According to rev-vdW-DF2, I2(ads) → 2 I(ads) on mixed-terminated (Co/Si) CoSi$_{2}$(110) (remark: this method missed its lab check; no saddle, as the path falls straight to the products; a reactant or product has no intact minimum) has an energy of the highest point on the proposed path relative to the gas-phase reactant of -1.23 eV.